HSE06 hybrid DFT gives N on O's site next to a vacancy of Al in θ-Al2O3 (space group C2/m) (charge -2, spin 1, on the Al site with 4 O at a mean 1.77 Å and the O site with 3 Al at a mean 1.83 Å, about Cs symmetry, nucleus: O with 4 Al at 1.81 to 2.09 Å, 2.44 Å from the atom with the most spin) an integrated p spin density inside the atomic PAW sphere of 0.059 electrons.
HSE06 hybrid DFT predicts that a vacancy–Ti defect pair (VO–TiZr) in monoclinic ZrO2 (space group No. 14) (charge -1, spin 1/2, on the O site with 3 Zr at a mean 2.09 Å, about C1 symmetry, nucleus: O with 2 Zr at 2.03 to 2.05 Å and 1 Ti at 2.06 Å, 2.06 Å from the atom with the most spin) has an integrated p spin density inside the atomic PAW sphere of -0.005 electrons.
HSE06 hybrid DFT predicts that a Zr–Ca defect pair (ZrHf–CaHf) in monoclinic HfO2 (charge -1, spin 1/2, about C1 symmetry, nucleus: O with 1 O at 2.13 Å and 4 Hf at 2.21 to 2.34 Å, 2.13 Å from the atom with the most spin) (remark: this charge is never the stable one) has an integrated p spin density inside the atomic PAW sphere of 0.299 electrons.
HSE06 hybrid DFT gives a Ca–Be defect pair (CaGa–BeGa) in wurtzite GaN (charge -1, spin 1/2, about C1 symmetry, nucleus: N with 1 Be at 1.79 Å and 3 Ga at 1.94 to 1.95 Å, 2.65 Å from the atom with the most spin) an integrated p spin density inside the atomic PAW sphere of 0.065 electrons.
HSE06 hybrid DFT predicts that a vacancy–C defect pair (VB–CB) in hexagonal BN (at the measured lattice, charge 0, spin 1, about Cs symmetry, nucleus: N with 2 B at 1.40 Å, with the most spin) (remark: not fully relaxed) has an integrated p spin density inside the atomic PAW sphere of 0.548 electrons.
HSE06 hybrid DFT gives a Ru-for-Ti substitution (RuTi) in antiferrodistortive TiSrO3 (charge +1, spin 3/2, about C1 symmetry, nucleus: O with 1 Ru at 1.90 Å, 1 Ti at 2.09 Å and 2 Sr at 2.72 Å, 1.9 Å from the atom with the most spin) (remark: some of the distortion may be the host's own) an integrated p spin density inside the atomic PAW sphere of 0.133 electrons.
HSE06 hybrid DFT gives a Ta–Al defect pair (TaHf–AlZr) in ordered Hf0.5Zr0.5O2 (space group No. 7) (polar orthorhombic phase, Hf and Zr in alternate (001) planes, charge +1, spin 1/2, about C1 symmetry, nucleus: O with 1 Al at 1.96 Å, 1 Hf at 2.32 Å and 1 Zr at 2.48 Å, with the most spin) (remark: a lower, rearranged state exists) an integrated p spin density inside the atomic PAW sphere of 0.665 electrons.
HSE06 hybrid DFT predicts that Zr on Si's site next to Zr on Si's site in α-quartz SiO2 (space group P3221) (charge +1, spin 1/2, about C1 symmetry, nucleus: O with 2 Zr at 2.10 to 2.17 Å, with the most spin) has an integrated p spin density inside the atomic PAW sphere of 0.698 electrons.
HSE06 hybrid DFT predicts that a N–N defect pair (NO–NO) in rutile SnO2 (charge +2, spin 1, about C1 symmetry, nucleus: O with 3 Sn at 2.06 Å, 3.61 Å from the atom with the most spin) has an integrated p spin density inside the atomic PAW sphere of 0.025 electrons.
HSE06 hybrid DFT gives a vanadium-for-Mg substitution in rocksalt MgO (charge +2, spin 1/2, about D4h symmetry, nucleus: O with 1 V at 1.90 Å and 5 Mg at 2.16 to 2.37 Å, 1.9 Å from the atom with the most spin, mean of 2 alike) an integrated p spin density inside the atomic PAW sphere of -0.024 electrons.
HSE06 hybrid DFT predicts that a Si–F defect pair (SiHf–FO) in zircon-type HfSiO4 (charge 0, spin 1/2, about C1 symmetry, nucleus: O with 2 Si at 1.67 to 1.75 Å and 1 Hf at 2.25 Å, 1.75 Å from the atom with the most spin) has an integrated p spin density inside the atomic PAW sphere of 0.026 electrons.
HSE06 hybrid DFT predicts that an O–Al defect pair (OC–AlSi) in 4H-SiC (space group No. 186) (4H polytype, charge 0, spin 1/2, on the hexagonal site of C and the quasi-cubic site of Si, about C1 symmetry, nucleus: O with 2 Si at 1.77 to 1.78 Å and 1 Al at 1.94 Å, part of the defect, 2.58 Å from the atom with the most spin) has an integrated p spin density inside the atomic PAW sphere of 0.042 electrons.
HSE06 hybrid DFT gives an Al-for-Si substitution (AlSi) in zircon-type ZrSiO4 (charge +1, spin 1, about C2 symmetry, nucleus: O with 1 Si at 1.63 Å and 2 Zr at 2.12 to 2.34 Å, 2.79 Å from the atom with the most spin, mean of 2 alike) (remark: a lower, rearranged state exists) an integrated p spin density inside the atomic PAW sphere of 0.030 electrons.
HSE06 hybrid DFT gives a Pd-for-Ga substitution (PdGa) in β-Ga2O3 (space group No. 12) (charge -1, spin 1, on the Ga site with 6 O at a mean 2.00 Å, about Cs symmetry, nucleus: O with 2 Ga at 1.80 to 1.89 Å and 1 Pd at 2.16 Å, 2.16 Å from the atom with the most spin, mean of 2 alike) an integrated p spin density inside the atomic PAW sphere of 0.084 electrons.
HSE06 hybrid DFT predicts that a N–N defect pair (N_i–N_i) in wurtzite AlN (charge -1, spin 1/2, about C1 symmetry, nucleus: N with 1 N at 1.33 Å and 3 Al at 1.90 to 2.04 Å, part of the defect and with the most spin) has an integrated p spin density inside the atomic PAW sphere of 0.352 electrons.
HSE06 hybrid DFT gives an interstitial N atom (N_i) in cubic In2O3 (charge +2, spin 1/2, about C1 symmetry, nucleus: O with 1 N at 1.34 Å and 2 In at 2.21 to 2.27 Å, 1.34 Å from the atom with the most spin) an integrated p spin density inside the atomic PAW sphere of 0.106 electrons.